Fe3BaO6 (Cmcm, No. 63) by r2SCAN+rVV10 => density 4.69 g/cm³, energy above competing phases 142 meV/atom, cohesive energy 5.30 eV/atom